Compound; System; Method; Remark; Result
isolated system of one neutral boron atom and one neutral aluminum atom; lowest electronic state found, relative to the separate atoms; scalar-relativistic LDA; not checked against measurements; "interaction energy at a separation of 0.7 Å 73.66 eV; interaction energy at a separation of 0.8 Å 47.95 eV; interaction energy at a separation of 0.9 Å 32.75 eV; interaction energy at a separation of 1 Å 22.97 eV; interaction energy at a separation of 1.1 Å 15.66 eV; interaction energy at a separation of 1.2 Å 10.22 eV"
isolated system of one neutral chromium atom and one neutral lutetium atom; lowest electronic state found, relative to the separate atoms; scalar-relativistic r2SCAN; not checked against measurements; "interaction energy at a separation of 0.7 Å 629.4 eV; interaction energy at a separation of 0.8 Å 354.3 eV; interaction energy at a separation of 0.9 Å 203.4 eV; interaction energy at a separation of 1 Å 120.2 eV; interaction energy at a separation of 1.1 Å 72.79 eV; interaction energy at a separation of 1.2 Å 44.53 eV"
an isolated pair of neutral Fe and Ge atoms; lowest electronic state found, relative to the separate atoms; scalar-relativistic ωB97M-V; not checked against measurements; "interaction energy at a separation of 0.25 Å 8743.6 eV; interaction energy at a separation of 0.3 Å 5688.1 eV; interaction energy at a separation of 0.35 Å 3911.7 eV; interaction energy at a separation of 0.4 Å 2644.5 eV; interaction energy at a separation of 0.45 Å 1824.2 eV; interaction energy at a separation of 0.5 Å 1296.5 eV"
isolated system of one neutral rubidium atom and one neutral strontium atom; lowest electronic state found, relative to the separate atoms; scalar-relativistic ωB97M-V; not checked against measurements; "interaction energy at a separation of 0.7 Å 707.9 eV; interaction energy at a separation of 0.8 Å 449.8 eV; interaction energy at a separation of 0.9 Å 299.7 eV; interaction energy at a separation of 1 Å 204.8 eV; interaction energy at a separation of 1.1 Å 142.9 eV; interaction energy at a separation of 1.2 Å 101.2 eV"
isolated system of one neutral technetium atom and one neutral thallium atom; lowest electronic state found, relative to the separate atoms; scalar-relativistic ωB97M-V; "not checked against measurements; lacks spin-orbit coupling, which matters here"; "interaction energy at a separation of 1.8 Å 10.19 eV; interaction energy at a separation of 2 Å 3.405 eV; interaction energy at a separation of 2.2 Å 0.538 eV; interaction energy at a separation of 2.4 Å -0.494 eV"
an isolated pair of neutral Be and Ar atoms; lowest electronic state found, relative to the separate atoms; scalar-relativistic MP2; not checked against measurements; "interaction energy at a separation of 0.3 Å 809.7 eV; interaction energy at a separation of 0.35 Å 568.4 eV; interaction energy at a separation of 0.4 Å 409.5 eV; interaction energy at a separation of 0.45 Å 303.2 eV; interaction energy at a separation of 0.5 Å 231.2 eV; interaction energy at a separation of 0.6 Å 145.9 eV"
isolated system of one neutral argon atom and one neutral niobium atom; lowest electronic state found, relative to the separate atoms; scalar-relativistic ωB97M-V; not checked against measurements; "interaction energy at a separation of 0.25 Å 7998.0 eV; interaction energy at a separation of 0.3 Å 5267.7 eV; interaction energy at a separation of 0.35 Å 3676.6 eV; interaction energy at a separation of 0.4 Å 2582.0 eV; interaction energy at a separation of 0.45 Å 1837.2 eV; interaction energy at a separation of 0.5 Å 1348.7 eV"
isolated system of one neutral calcium atom and one neutral krypton atom; lowest electronic state found, relative to the separate atoms; scalar-relativistic MP2; not checked against measurements; "interaction energy at a separation of 2.8 Å 0.516 eV; interaction energy at a separation of 3 Å 0.341 eV; interaction energy at a separation of 3.25 Å 0.205 eV; interaction energy at a separation of 3.5 Å 0.116 eV; interaction energy at a separation of 3.75 Å 0.059 eV; interaction energy at a separation of 4 Å 0.022 eV"
isolated system of one neutral silicon atom and one neutral arsenic atom; lowest electronic state found, relative to the separate atoms; scalar-relativistic LDA; not checked against measurements; "interaction energy at a separation of 1.1 Å 47.09 eV; interaction energy at a separation of 1.2 Å 30.12 eV; interaction energy at a separation of 1.3 Å 18.29 eV; interaction energy at a separation of 1.4 Å 10.04 eV; interaction energy at a separation of 1.5 Å 4.388 eV; interaction energy at a separation of 1.6 Å 0.627 eV"
isolated system of one neutral aluminum atom and one neutral iridium atom; lowest electronic state found, relative to the separate atoms; scalar-relativistic MP2; "not checked against measurements; lacks spin-orbit coupling, which matters here"; "interaction energy at a separation of 1.5 Å 8.336 eV; interaction energy at a separation of 1.6 Å 3.671 eV; interaction energy at a separation of 1.8 Å -1.389 eV; interaction energy at a separation of 2 Å -3.413 eV"
an isolated pair of neutral Sr and Nb atoms; lowest electronic state found, relative to the separate atoms; scalar-relativistic Hartree-Fock; not checked against measurements; "interaction energy at a separation of 2.2 Å 2.683 eV; interaction energy at a separation of 2.4 Å 1.346 eV; interaction energy at a separation of 2.6 Å 0.593 eV"
an isolated pair of neutral Ni atoms; lowest electronic state found, relative to the separate atoms; scalar-relativistic r2SCAN; not checked against measurements; "interaction energy at a separation of 1.2 Å 25.61 eV; interaction energy at a separation of 1.3 Å 14.55 eV; interaction energy at a separation of 1.4 Å 7.729 eV; interaction energy at a separation of 1.5 Å 3.549 eV; interaction energy at a separation of 1.6 Å 1.007 eV; interaction energy at a separation of 1.8 Å -1.421 eV"
isolated system of one neutral silver atom and one neutral lead atom; lowest electronic state found, relative to the separate atoms; scalar-relativistic ωB97M-V; "not checked against measurements; lacks spin-orbit coupling, which matters here"; "interaction energy at a separation of 2 Å 2.804 eV; interaction energy at a separation of 2.2 Å -0.024 eV; interaction energy at a separation of 2.4 Å -1.174 eV"
isolated system of one neutral helium atom and one neutral scandium atom; lowest electronic state found, relative to the separate atoms; scalar-relativistic r2SCAN; not checked against measurements; "interaction energy at a separation of 3.25 Å 0.072 eV; interaction energy at a separation of 3.5 Å 0.046 eV"
isolated system of one neutral scandium atom and one neutral osmium atom; lowest electronic state found, relative to the separate atoms; scalar-relativistic Hartree-Fock; not checked against measurements; "interaction energy at a separation of 0.7 Å 662.3 eV; interaction energy at a separation of 0.8 Å 383.8 eV; interaction energy at a separation of 0.9 Å 226.8 eV"
an isolated pair of neutral Kr and Sr atoms; lowest electronic state found, relative to the separate atoms; scalar-relativistic ωB97M-V; not checked against measurements; "interaction energy at a separation of 2.2 Å 3.767 eV; interaction energy at a separation of 2.4 Å 2.011 eV; interaction energy at a separation of 2.6 Å 1.116 eV; interaction energy at a separation of 2.8 Å 0.655 eV; interaction energy at a separation of 3 Å 0.407 eV; interaction energy at a separation of 3.25 Å 0.234 eV"
isolated system of one neutral aluminum atom and one neutral iodine atom; lowest electronic state found, relative to the separate atoms; scalar-relativistic ωB97M-V; not checked against measurements; "interaction energy at a separation of 2 Å -1.385 eV; interaction energy at a separation of 2.2 Å -3.190 eV"
isolated system of one neutral ruthenium atom and one neutral cadmium atom; lowest electronic state found, relative to the separate atoms; scalar-relativistic MP2; not checked against measurements; "interaction energy at a separation of 0.9 Å 352.2 eV; interaction energy at a separation of 1 Å 222.3 eV; interaction energy at a separation of 1.1 Å 144.6 eV; interaction energy at a separation of 1.2 Å 95.22 eV; interaction energy at a separation of 1.3 Å 61.34 eV; interaction energy at a separation of 1.4 Å 40.13 eV"
an isolated pair of neutral Ar and Sb atoms; lowest electronic state found, relative to the separate atoms; scalar-relativistic CCSD(T); not checked against measurements; "interaction energy at a separation of 1.5 Å 25.84 eV; interaction energy at a separation of 1.6 Å 17.96 eV; interaction energy at a separation of 1.8 Å 8.992 eV; interaction energy at a separation of 2 Å 4.875 eV; interaction energy at a separation of 2.2 Å 2.987 eV; interaction energy at a separation of 2.4 Å 2.127 eV"
isolated system of one neutral copper atom and one neutral lutetium atom; lowest electronic state found, relative to the separate atoms; scalar-relativistic MP2; "not checked against measurements; less sure, as one determinant describes the pair poorly"; "interaction energy at a separation of 0.8 Å 395.4 eV; interaction energy at a separation of 0.9 Å 229.4 eV; interaction energy at a separation of 1 Å 137.7 eV; interaction energy at a separation of 1.1 Å 83.92 eV; interaction energy at a separation of 1.2 Å 51.26 eV; interaction energy at a separation of 1.3 Å 31.29 eV"
isolated system of one neutral gallium atom and one neutral tin atom; lowest electronic state found, relative to the separate atoms; scalar-relativistic PBE0; not checked against measurements; "interaction energy at a separation of 0.3 Å 9480.3 eV; interaction energy at a separation of 0.35 Å 6360.7 eV; interaction energy at a separation of 0.4 Å 4477.3 eV; interaction energy at a separation of 0.45 Å 3188.0 eV; interaction energy at a separation of 0.5 Å 2267.3 eV; interaction energy at a separation of 0.6 Å 1232.7 eV"
isolated system of one neutral hydrogen atom and one neutral xenon atom; lowest electronic state found, relative to the separate atoms; scalar-relativistic ωB97M-V; not checked against measurements; "interaction energy at a separation of 1.2 Å 7.403 eV; interaction energy at a separation of 1.3 Å 5.228 eV; interaction energy at a separation of 1.4 Å 3.763 eV; interaction energy at a separation of 1.5 Å 2.754 eV; interaction energy at a separation of 1.6 Å 2.045 eV; interaction energy at a separation of 1.8 Å 1.170 eV"
isolated system of one neutral magnesium atom and one neutral titanium atom; lowest electronic state found, relative to the separate atoms; scalar-relativistic ωB97M-V; not checked against measurements; "interaction energy at a separation of 1.6 Å 7.901 eV; interaction energy at a separation of 1.8 Å 4.497 eV; interaction energy at a separation of 2 Å 2.540 eV; interaction energy at a separation of 2.2 Å 1.373 eV; interaction energy at a separation of 2.4 Å 0.730 eV; interaction energy at a separation of 2.6 Å 0.417 eV"
an isolated pair of neutral Rb and Sb atoms; lowest electronic state found, relative to the separate atoms; scalar-relativistic MP2; not checked against measurements; "interaction energy at a separation of 0.9 Å 363.6 eV; interaction energy at a separation of 1 Å 236.0 eV; interaction energy at a separation of 1.1 Å 158.6 eV; interaction energy at a separation of 1.2 Å 108.9 eV; interaction energy at a separation of 1.3 Å 75.56 eV; interaction energy at a separation of 1.4 Å 52.58 eV"